With RPBE + transition-state theory with r²SCAN vibrations, we obtain for Al vacancy in Re2Al (I4/mmm) (remark: the same calculation in r2SCAN missed its lab check on diffusion in compounds) a log₁₀(D_d / cm² s⁻¹) of the defect itself at 300 °C, perpendicular to the c axis of -27.5.

With a collision-limit estimate on PBE0-D3(BJ), we obtain for the gas-phase reaction Ru(C6H6)(chd) → Ru(chd) + C6H6 (chd: 1,3-cyclohexadiene) (remark: not checked against measurements) a log10 of the upper-bound first-order rate constant (s⁻¹) in the high-pressure limit at 200 °C of -14.0, a log10 of the upper-bound first-order rate constant (s⁻¹) in the high-pressure limit at 300 °C of -8.3 and a log10 of the upper-bound first-order rate constant (s⁻¹) in the high-pressure limit at 400 °C of -4.3.

With B2GP-PLYP-D3(BJ)//ωB97X-D3(BJ), we obtain for gaseous W(CO)(PH3)⁺ (sextet, cation of: carbonyl(phosphine)tungsten) a ΔE_el(sextet → quartet) of 0.07 eV.

Calculations on randomly distributed H interstitials in cubic ruthenium aluminide (Pm3̄m) (concentration of 2.8 per 100 host sites) with DFT-PBEsol yield a mass per unit volume of 8.00 g/cm3 and a volume change relative to the perfect crystal with the same number of lattice sites (uncertainty at least 0.5 percentage points) of 0.8 %.

Calculations on the cyclo-CH₂CH₂CH₂CH₂CH₂CH₂CHCH adsorption structure on Pt(111) with rev-vdW-DF2 yield a shortest C-Pt distance (adsorbate C, surface Pt) of 2.12 Å and a maximum C-C bond length within the adsorbate of 1.55 Å.

With r²SCAN+rVV10, we obtain for a Pca2_1 HfO₂ (100) slab in vacuum (2 cation layers) (P ∥ c, 2 H₂O(ads) per face, 25 Å² cell) (remark: not checked against measurements) a mean cation q_Bader (cation layer 1 from the surface, two-face average) of 2.65 e.

Calculations on an O atom (bonded to 1 H at 0.98 Å, 1 Ga at 1.84 Å and 1 Zn at 1.99 Å; bonded to the added H; 1.7 Å into the amorphous InGa3Zn2O8 from the interface) at a Ga vacancy with added 2 H (charge -1; 2.4 Å into the amorphous InGa3Zn2O8 from the interface) in a stack of amorphous Al₂O₃/amorphous InGa₃Zn₂O₈ heterostructure with PBEsol ΔSCF on HSE06 geometries (remark: atoms' shifts narrowly missed their lab check; one small model of the interface; includes a wider rearrangement of the stack) yield an O 1s core-level shift with respect to the mean binding energy in the interior of a-InGa₃Zn₂O₈ without the defect of 0.26 eV, an initial-state contribution to the O 1s core-level shift relative to the mean line position inside defect-free amorphous InGa₃Zn₂O₈ of -0.55 eV and a core-hole relaxation contribution to the O 1s chemical shift vs. the defect-free a-InGa₃Zn₂O₈ interior average of 0.81 eV.

Calculations on gaseous SbF2Cl (name: chlorodifluoroantimony) with binary-encounter-Bethe (BEB) theory on Hartree-Fock orbitals with an ωB97M-V threshold (remark: not checked against measurements) yield a total cross section for ionization by electron impact at 100 eV of 7.99 Å², a total cross section for ionization by electron impact at 200 eV of 6.68 Å², a total cross section for ionization by electron impact at 500 eV of 4.10 Å² and a total cross section for ionization by electron impact at 1000 eV of 2.53 Å².

Calculations on gaseous IrH(PF3)2⁻ (doublet, anion of: hydridobis(trifluorophosphine)iridium) with ωB97X-D3(BJ) yield a distance between the iridium and hydrogen atoms of 1.685 Å, a minimum center–ligand bond length r(Ir–P) of 2.097 Å, a longest center-to-ligand Ir–P distance of 2.141 Å, a θ_min(H–Ir–P) of 94 deg, a θ_max(H–Ir–P) of 165 deg and a θ_P-Ir-P of 100 deg.

Calculations on silicon atoms randomly occupying zirconium lattice sites in cubic zirconium nitride (Fm3̄m) (24% of Zr sites, equivalent to 12.0 per 100 total lattice sites, no thermal vibrations, isotropic average) with PBEsol + Kubo-Greenwood (remark: not checked against measurements; the lattice partly rebuilt itself on relaxing) yield a residual resistivity ρ_0 of 162 μΩ cm and a residual resistivity per unit defect concentration of 13 μΩ cm per % of sites.

Calculations on the reaction 2 N (adatoms) → N2(g) (desorption of a group V dimer) at two adatoms in neighbouring hollows (bare N and bare N) on clean GaN(0001) with N adatoms, strained by +1.5% in its plane (not counting the cost of moving one adatom there from the 2×2 pattern, 1.08 nm² cell) with RPBE//r²SCAN+rVV10 (remark: not checked against measurements) yield an E_rxn to fully separated products of -0.86 eV.

Calculations on the gas-phase dissociative ionization e⁻ + NbF5(AsH3) → NbF5 + AsH3⁺ + 2 e⁻ with ωB97M-V//ωB97X-D3(BJ) (remark: not checked against measurements) yield a reaction threshold energy from thermochemistry at 0 K of 10.08 eV.

Calculations on (cyclopentadienyl)tris(dimethylamido)hafnium adsorbed on a full inhibitor layer of pyridine (bound by pyridine → C5H4N* + ½ H2; 4.7 per nm²) on bare W(110) surface (1.48 nm² supercell) with r²SCAN+rVV10 yield a d(C_mol···H_inh), shortest of 2.51 Å, a height of the precursor Hf atom above the topmost heavy atom of the undisturbed layer of 3.7 Å and a net Bader charge of the adsorbed molecule of 0.00 e.

Calculations on the Cl_{C}–Hᵢ center in 4H-silicon carbide (4H polytype, charge +1, spin 1/2, on the quasi-cubic site of C, about C1 symmetry, nucleus: Si with 3 C at 1.83 Å, 1 Cl at 2.51 Å and 2 Si at 2.61 to 2.62 Å, with the most spin) with PBEsol on HSE06 geometries yield an atomic spin population (Voronoi partitioning) of 0.277 electrons.

With LAK on r²SCAN geometries, we obtain for an O atom (bonded to 3 Ga; to 4 Ga without the defect; 2.87 Å from the defect) at an O vacancy holding one H (charge -1; as H on metal; the missing O was bonded to 3 Ga; nearest metals Ga at 1.3 Å, Ga at 1.6 Å, Ga at 2.6 Å, Ga at 3.5 Å and Ga at 3.5 Å) in glassy Ga₂O₃ (remark: such values missed their lab check; a learned potential made the glass; metals trap two of the electrons, and in HSE06 such forms are almost never as stable as charge +1) a ¹⁷O quadrupole coupling constant (C_Q) of 4.58 MHz.

Calculations on an O atom (neighbours In at 2.10 Å (which has 5 O), In at 2.10 Å (5 O), In at 2.10 Å (5 O); 3.16 Å from the defect) at an O vacancy (charge +2; the missing O was bonded to 3 In; nearest metals In at 2.1 Å, In at 2.1 Å, In at 2.3 Å, In at 3.5 Å and In at 3.6 Å) in glassy In₂O₃ with r²SCAN with half a core hole (remark: such values missed their lab check; a learned potential made the glass; includes a lasting rearrangement of the glass) yield a chemical shift of the O K absorption edge onset vs. the same atom with the defect absent of 0.10 eV and a shift in the center of gravity of the O K-edge absorption relative to the same atom without the defect of 0.00 eV.

With transition-state theory on rev-vdW-DF2//r²SCAN+rVV10, we obtain for the reaction O-Hf(NEtMe)3* + H2O → O-Hf(NEtMe)2(OH)* + HNEtMe (co-reactant's ligand exchange; following O-H* + Hf(NEtMe)4 → O-Hf(NEtMe)3* + HNEtMe; the grafted Hf is bonded to one O and two OH of the surface) on hydroxylated α-Al2O3(0001), with 15.3 bridging OH per nm² (1.37 nm² cell) (remark: r2SCAN+rVV10 missed its lab check on barriers) a log10[k(300 °C)/s⁻¹], starting from the adsorbed state of 6.3 and a log10[k(400 °C)/s⁻¹], starting from the adsorbed state of 7.3.

Calculations on Cl at a vacancy trap on the Ru sublattice of tetragonal Al₃Ru₂ (I4/mmm) with RPBE on rescaled r²SCAN geometries (remark: not checked against measurements) yield a base-10 logarithm of the number of vacancies per host atom needed to bind half of the chlorine atoms at 100 °C of -38.0, a base-10 logarithm of the number of vacancies per host atom needed to bind half of the chlorine atoms at 400 °C of -21.3 and a base-10 logarithm of the number of vacancies per host atom needed to bind half of the chlorine atoms at 800 °C of -13.6.

With PBEsol on rescaled r²SCAN geometries, we obtain for a freestanding 1.77 nm thick membrane with (101̄0) surface orientation, made of hexagonal tungsten carbide (P6̄m2) ([0001] transport at 300 K, 14 atomic planes, top and bottom surfaces differ, upper one terminated by C) (remark: not checked against measurements; functionals differ widely on its moments) a ballistic conductance normalised to width of 11.9 G₀/nm, a ballistic electrical conductance divided by cross-section area of 0.524 ×10¹⁵ S/m², a ballistic conductance per area normalized to the bulk value of 2.14 and a relative conductivity σ/σ_bulk (constant-τ approximation, same τ for both) of 1.63.

Calculations on an ordered monolayer of the phosphonic acid C10H6F17O3P (R-PO(OH)2 → RPO3* + H2, R = 1H,1H,2H,2H-perfluorodecyl) on pristine Mo(110) (surface density 2.86 molecules per nm², 1 in each cell) with r²SCAN+rVV10 on rev-vdW-DF2 geometries (remark: not checked against measurements) yield a SAM formation energy per molecule vs the unfunctionalized surface and gas-phase precursor (negative if exothermic) of -4.25 eV and a work function of the surface without the monolayer of 4.76 eV.

With PBEsol ΔSCF on r²SCAN+rVV10 geometries, we obtain for a C atom (bonded to F and 2 C, and to Ir of the surface; one of 2 alike) of intact adsorbed hexafluorobutadiene on pristine Ir(111) (surface coverage 0.98 nm⁻²) (remark: not checked against measurements) a core-level C 1s binding-energy shift (relative to C bonded to 2 C and F in gaseous C4F6, after adding the adsorbate-free surface's work function) of -2.94 eV.

Calculations on an excess Mo atom in non-crystalline Ru₅₀Ti₅₀ (relaxed from the largest voids, site-averaged) with DFT-r2SCAN (remark: not checked against measurements; a learned potential made the glass) yield a dissolution energy at the saddle point of the lowest-barrier hop, relative to bulk Mo of 2.14 eV.

Calculations on a Pca2_1 Hf₀.₅Zr₀.₅O₂ (111) slab in vacuum (5 cation layers) (polar axis c, Hf and Zr in alternate planes, at -1.5% biaxial strain, with 1 × (OH⁻ added on the positive face and H⁺ added on the negative face) per 44 Å² cell) with LDA on r²SCAN+rVV10 geometries (remark: not checked against measurements) yield a surface energy γ (mean of both faces, relative to the equally strained crystal and free H2O at 0 K) of 1.05 J/m2, an energy relative to the bulk monoclinic (P21/c) phase without strain and free H2O at 0 K of 327.7 meV per cation, an E_bulk(parent crystal, same strain) − E_bulk(monoclinic P21/c, unstrained) of 40.3 meV per cation and a ΔE_rxn per pair of charges added to the faces (clean-slab reference, H₂O consumed, exothermic if negative) of -2.791 eV.

Calculations on the gas-phase dissociative ionization e⁻ + Ir(acac)(cod) → Ir(acac) + cod⁺ + 2 e⁻ (acac: acetylacetonato, cod: 1,5-cyclooctadiene) with ωB97M-V//ωB97X-D3(BJ) (remark: not checked against measurements) yield a reaction threshold energy from thermochemistry at 0 K of 13.57 eV.

With transition-state theory on optB88-vdW//r²SCAN+rVV10, we obtain for the reaction O-H* + Mo(PhEt)2 → O-Mo(PhEt)(PhEt·H)* (Mo(PhEt)2 = bis(ethylbenzene)molybdenum) at a full inhibitor layer of acetic acid (bound by AcOH + OH* → C2H3O2* + H2O; 3.4 per nm²) on a-SiO₂ with an OH site density of 4.1 sites/nm² (lateral cell area 1.45 nm², under 10 Pa of gas) (remark: not checked against measurements; a spectator ligand has slipped on or left its metal; one patch of a glass that a learned potential made; the product can fall back, so it assumes a further step that takes 1 s; the slab has a lower form; with estimated vibrations) a log10(r_net / s⁻¹) per site at 150 °C, competing reactions neglected of -27.4, a log10(r_net / s⁻¹) per site at 250 °C, competing reactions neglected of -25.1 and a log10(r_net / s⁻¹) per site at 350 °C, competing reactions neglected of -23.6.

With rev-vdW-DF2//r²SCAN+rVV10, we obtain for the reaction Mg* + Cl* + Hacac(g) → Mg(acac)* + HCl(g) at a top Mg atom (originally bonded to 5 Cl) on MgCl₂ (101̄4) (1.56 nm² surface cell) (remark: not checked against measurements) a ΔE_uptake of the ligand of -0.09 eV.

Calculations on gaseous Fe(CO)2(NO)2 (name: dicarbonyldinitrosyliron) with binary-encounter-Bethe (BEB) theory on Hartree-Fock orbitals with an ωB97M-V threshold (remark: not checked against measurements; its ionization threshold is unsure; Hartree-Fock's electronic state may differ from DFT's; spin-contaminated) yield a ⟨σ_ion v⟩ for Maxwellian electrons at kT_e = 2 eV of 1.9e-16 m³/s, a ⟨σ_ion v⟩ for Maxwellian electrons at kT_e = 3 eV of 1.5e-15 m³/s, a ⟨σ_ion v⟩ for Maxwellian electrons at kT_e = 5 eV of 1e-14 m³/s and a ⟨σ_ion v⟩ for Maxwellian electrons at kT_e = 10 eV of 6.1e-14 m³/s.

With RPBE//rev-vdW-DF2, we obtain for the reaction 1/2 [RhCl(CO)2]2(g) + 4 SiH2Cl2(g) → RhSi(s) + 3 SiHCl3(g) + 2 CO(g) + 5/2 H2(g) (remark: this method missed its lab check, putting depositions too far uphill) a reaction energy without zero-point or thermal corrections of -0.65 eV, a ΔG at 200 °C with each gas at 1 bar of -2.43 eV, a ΔG at 300 °C with each gas at 1 bar of -2.76 eV and a ΔG at 400 °C with each gas at 1 bar of -3.09 eV.

Calculations on an In atom (bonded to 6 O; 3.15 Å from the defect) at interstitial H (charge -1; as a hydroxyl; nearest metals Zn at 2.1 Å, Zn at 2.3 Å, Ga at 2.3 Å, In at 2.7 Å and In at 3.0 Å) in a-In–Ga–Zn–O with cation ratio In:Ga:Zn = 2:1:1 with LAK on r²SCAN geometries (remark: such values missed their lab check, which had only other elements; a learned potential made the glass; it may ionize in a larger cell; metals trap two of the electrons, and in HSE06 such forms are almost never as stable as charge +1) yield a C_Q(¹¹⁵In) of -147 MHz.

With r²SCAN + Landauer transport, we obtain for the Σ11 (995)/(-3 -3 13)[1-10] asymmetric tilt grain boundary in fcc Al (remark: this method missed its lab check; a lower structure may exist) an AR of 0.404 fΩ m², an average electron reflection coefficient, incident from the (995) grain of 34.8 %, an average electron reflection coefficient, incident from the (3̄ 3̄ 13) grain of 38.0 % and a Landauer conductance divided by cross-sectional area of 0.9013 ×10¹⁵ S/m².

Calculations on the adsorbed acetylacetonato complex Zn(C₂H₅)(acac) on Co(0001) (acac: acetylacetonate) with optB88-vdW//rev-vdW-DF2 (remark: the same calculation in rev-vdW-DF2 missed its lab check; a bond is so stretched that an adsorbate may be little more than its pieces; some starts fell apart, so it may be short-lived) yield an E_ad (negative = bound) of -1.67 eV and a formation energy referenced to solid Zn and gas-phase CH₄, H₂O and H₂ of 5.11 eV.

Calculations on the reaction SnH3* + H* → SnH2* + H2(g) (elimination from an adsorbed fragment; the group's H leaves with the other site's H) at neighbouring atoms of two dimers in one row (Ge-SnH3 and Ge-H) on H-terminated Si(001)-(2×1) except at the reaction site (2.36 nm² surface cell) with RPBE//r²SCAN+rVV10 (remark: not checked against measurements; its electronic state is in doubt; the path's product lies well above the lowest) yield a ΔE_rxn (adsorbed products, before desorption) of 1.50 eV and a product desorption energy of -0.03 eV.